r2SCAN run on Li4CoFeS4 [Pc, monoclinic] finished: E_form = -1.03 eV atom⁻¹
r2SCAN run on InGe2 [P-3m1, trigonal] finished: E_form = 0.04 eV atom⁻¹
r2SCAN+rVV10 run on CrIr2O7 [C2/c, monoclinic] finished: E_form = -1.23 eV atom⁻¹
r2SCAN+rVV10 run on NiBTe3 [C2/m, monoclinic] finished: E_form = -0.07 eV atom⁻¹
r2SCAN+rVV10 run on NbCuSiSb [P4/nmm, tetragonal] finished: E_form = -0.35 eV atom⁻¹
r2SCAN run on YInW2N6 [Pbcn, orthorhombic] finished: E_form = -0.72 eV atom⁻¹
r2SCAN run on Mg2Ga2O5 [P2, monoclinic] finished: E_form = -2.48 eV atom⁻¹
r2SCAN run on Ca3RuCu2 [Cmcm], no spin finished: E_form = -0.01 eV atom⁻¹
r2SCAN+rVV10 run on Tm5OsTe4 [C2/m, monoclinic] finished: E_form = -1.24 eV atom⁻¹
r2SCAN+U run on Ba2CoO4 [P21/c, monoclinic] finished: E_form = -2.26 eV atom⁻¹
r2SCAN run on Ta3Ru4 [P-1, triclinic], NSP calculation finished: E_form = -0.40 eV atom⁻¹
r2SCAN+rVV10 run on La4AsO2 [C2/m] finished: E_form = -2.26 eV atom⁻¹
r2SCAN+rVV10 run on CrRhS3 [R-3, rhombohedral] finished: E_form = -0.82 eV atom⁻¹
r2SCAN run on SrAgNbO4 [Cccm] finished: E_form = -2.50 eV atom⁻¹
r2SCAN+rVV10 run on KZnC13NF4 [P1], no spin finished: E_form = -0.71 eV atom⁻¹
r2SCAN+rVV10 run on MgSn2P2 [P-3m1, trigonal] finished: E_form = -0.27 eV atom⁻¹
r2SCAN run on Nb2MoO6 [P42nm, tetragonal] finished: E_form = -2.55 eV atom⁻¹
HSE06 run on Fe2GeO5 [P2/m, monoclinic] finished: E_form = -1.65 eV atom⁻¹
r2SCAN+rVV10 run on BiNbSbSe6 [C2] finished: E_form = -0.49 eV atom⁻¹
HSE06 run on MnMoBO4 [P21] finished: E_form = -2.07 eV atom⁻¹
r2SCAN run on Sc3Sn4B [P1, triclinic] finished: E_form = -0.52 eV atom⁻¹
r2SCAN+U run on FeTaO4 [I41md, tetragonal] finished: E_form = -2.57 eV atom⁻¹
PBEsol run on Ba6Tc5O18 [R-3m, rhombohedral] finished: E_form = -2.24 eV atom⁻¹
r2SCAN+rVV10 run on Sc4As3 [R-3m, rhombohedral] finished: E_form = -1.31 eV atom⁻¹
r2SCAN+rVV10 run on Hf2PNS [R-3m, rhombohedral] finished: E_form = -1.54 eV atom⁻¹
r2SCAN run on gamma-Nb4N3 [I4/mmm, tetragonal] finished: E_form = -1.14 eV atom⁻¹
r2SCAN run on Mg4Mn3Ga3 [Im-3, cubic] finished: E_form = -0.08 eV atom⁻¹
r2SCAN run on Co7Pt [Fmm2, orthorhombic] finished: E_form = -0.01 eV atom⁻¹
r2SCAN run on CaScSiO4F [P212121, orthorhombic] finished: E_form = -3.50 eV atom⁻¹
r2SCAN+U run on BiFe3O6 [Pna21, orthorhombic] finished: E_form = -1.58 eV atom⁻¹
r2SCAN run on Cu2PtMoO6 [P2/c, monoclinic], NSP calculation finished: E_form = -1.13 eV atom⁻¹
r2SCAN run on Ba2O(O2) [C2/m] finished: E_form = -2.35 eV atom⁻¹